With GAM, we obtain for the (101) facet of Ag2HgI4 [I-42m, tetragonal] (11.3 Å film) (remark: doubtful: it includes the strain energy of another functional's geometry) a surface energy of 0.09 J/m². Calculations on the (110) facet of FePt5 [P4/mmm, tetragonal] (7.7 Å film) with DFT-r2SCAN (remark: doubtful: it includes the strain energy of another functional's geometry) yield a surface energy of 2.03 J/m². Calculations on the (100) facet of Ag2TeS [Cmc2_1, orthorhombic] (8.9 Å film) with DFT (LDA) (remark: doubtful: it includes the strain energy of another functional's geometry) yield a surface energy of 0.40 J/m². Calculations on the (001) facet of Ca4IrPt [C2/c, monoclinic] (7.8 Å film) with DFT-PBEsol yield a surface energy of 0.92 J/m². With SCAN+rVV10, we obtain for the (110) facet of RuPdP [F-43m, cubic] (9.8 Å film) (remark: doubtful: it includes the strain energy of another functional's geometry) a surface energy of 1.97 J/m². Calculations on the (10-10) facet of Sc2TiB6 [P6/mmm, hexagonal] (13.9 Å film) with r²SCAN+D3(BJ)-ATM yield a surface energy of 3.33 J/m². With r²SCAN+SOC, we obtain for the (110) surface of CeHg [Pm-3m] (8.0 Å film) (remark: doubtful: it includes the strain energy of another functional's geometry) a surface energy of 0.76 J/m². With DFT-PBEsol, we obtain for the (100) surface of La2Ni2Sn [P4/mbm] (7.5 Å film) a surface energy of 1.23 J/m².